Simulation summary

Q: What does optB86b-vdW on r2SCAN geometries give for a substitutional Ir impurity at the Si site (IrSi) in orthorhombic Ni₂Si [Pnma] (chemical-potential range limited by precipitation of the pure elements or by vacancies forming spontaneously, without other compounds as competing phases) (remark: not checked against measurements)?
A: The heat of solution of bulk iridium at the Ni-rich limit is 0.91 eV and the heat of solution of bulk iridium at the Si-rich limit is 2.52 eV.

Q: What does DFT (r2SCAN) give for the F–B complex (Fᵢ–B_C) in 4H-SiC (4H host, defect of charge +2 at the C site having 4 Si atoms 1.89 Å away)?
A: The Bader charge of one Si atom 2.2 Å from the defect center is 2.76 e, the average Bader charge of 2 Si atoms 2.3 Å from the defect center is 2.65 e, the Bader charge of one Si atom 2.5 Å from the defect center is 2.71 e, the average Bader charge of 4 C atoms 3.0 Å from the defect center is -2.73 e, the average Bader charge of 2 C atoms 3.1 Å from the defect center is -2.71 e and the average Bader charge of 4 C atoms 3.3 Å from the defect center is -2.71 e.

Task: estimate the rev-vdW-DF2 result for the band of the La-O stretch of O bonded to Hf and two La (mixed with the Hf-Cl stretch of Cl bonded to Hf; one mode per cell) at the reacting site after the step HfCl4 → HfCl3* + Cl* on bare hexagonal La2O3(0001) (1.2 nm² cell) (remark: such values missed their lab check in r2SCAN+rVV10; other bonds also changed, which the equation doesn't show; the product may have lower forms; less sure, as it couples to atoms that were held).
Answer: harmonic normal-mode frequency 325 cm^-1

Task: estimate the DFT (LDA) result for rock-salt MgO co-substituted on the Mg site by 2 Zr and 4 Li in 16 formula units (lowest-energy configuration located, stress-free, space-group symmetry C2/m, a_pc ≤ b_pc ≤ c_pc, clamped single domain at 0 K) (remark: not checked against measurements; r2SCAN+rVV10 misses the rise in permittivity seen in real (Be,Mg)O films).
Answer: large-signal ε_r (E ∥ a, ±1 MV/cm) 13.5, P_a(1 MV/cm) − P_a(0) 1.11 μC cm⁻² and energy storage density (ESD) for a field of 1 MV/cm parallel to a 0.56 J/cm³

Q: What does HSE06 on r2SCAN geometries give for a metal with a share of the trapped electrons at an O vacancy (charge 0) in amorphous Ga-Zn mixed oxide with a molar Ga-to-Zn ratio of 2:1 (remark: such values missed their lab check; a learned potential made the glass; some sites include a lasting rearrangement of the glass)?
A: The maximum absolute ⁷¹Ga quadrupolar coupling constant C_Q among 52 sites where that atom is Ga is 41.1 MHz, the 1σ variability of the ⁷¹Ga QCC magnitude (C_Q) among 52 Ga sites is 7.0 MHz, the mean ⁷¹Ga NQCC magnitude C_Q, averaged over the 46 sites bonded to 3 O is 23.1 MHz and the mean ⁷¹Ga NQCC magnitude C_Q, averaged over the 6 sites bonded to 4 O is 18.0 MHz.

Q: What does r2SCAN ΔSCF on r2SCAN+rVV10 geometries give for an O atom (bonded to 3 Cu of the surface; one of 2 alike) of the adsorbed product of the step O2 → O* + O* (O2 dissociates at its O-O bond) on adsorbate-free Cu (111) facet (areal coverage of 1.14 per square nanometer) (remark: not checked against measurements; the product may have lower forms)?
A: The XPS chemical shift of O 1s vs. O bonded to 2 H in H₂O(g) (adsorbate-free surface work function added) is -6.06 eV, the oxygen 1s chemical shift (initial-state part, relative to oxygen bonded to 2 H in H₂O vapour, after adding the work function of the surface without adsorbates) is 0.25 eV and the final-state (FS) term of the O 1s CLS (ref. O bound to 2 H in H₂O gas, adsorbate-free surface WF added) is -6.31 eV.

Q: What does DFT (r2SCAN) give for an O atom (of a hydroxyl; neighbours Zn at 1.90 Å (which has 4 O), In at 2.14 Å (5 O); H at 0.972 Å; 0.97 Å from the defect) at interstitial H (charge +1; as a hydroxyl; nearest metals Zn at 2.5 Å, In at 2.7 Å, Zn at 3.0 Å, Zn at 3.1 Å and Ga at 3.4 Å) in low-density amorphous InGaZnO₄ (5.24 g/cm³) (remark: such values missed their lab check; a learned potential made the glass; includes a lasting rearrangement of the glass)?
A: The ¹⁷O quadrupolar coupling constant C_Q is 7.23 MHz and the EFG tensor asymmetry is 0.69.

Q: What does rev-vdW-DF2 give for Al(C2H5)3 adsorbed on Al/Ni-terminated NiAl(110) precovered with 0.6 iPr-amd per nm² (1.64 nm² cell, iPr-amd: N,N'-diisopropylacetamidinate)?
A: The smallest bond length between Al of the adsorbate and Ni of the surface is 2.61 Å, the d_min(Al_ads-Al_surf) is 2.73 Å, the smallest bond length between C of the adsorbate and Al of the surface is 2.21 Å, the longest Al-C bond length in the adsorbate is 2.27 Å and the length of the longest C-C bond within the adsorbed species is 1.54 Å.